DFT results

RPBE run on hexagonal lanthanum oxysulfide finished: frequency of the lowest Γ-point optical mode (negative values denote imaginary frequencies) = 99.16 cm-1
MACE-MPA-0 (machine-learned potential) run on Sn4Ge9Si3 in P3m1, no. 156 finished: ΔH_f = 0.1 eV per atom
DFT-LDA run on Co4B3 in C2/c, no. 15 finished: ρ = 8.109 g/cc, avg. NN distance r_NN = 1.930 Å, unit cell dimension a = 6.194 Å, unit cell dimension b = 4.811 Å, lattice constant c = 7.503 Å, lattice parameter β (conventional cell) = 100.7 degrees
r2SCAN meta-GGA run on Ag2PbSi in P63/mmc, no. 194 finished: ΔH_f = 0.6 eV per atom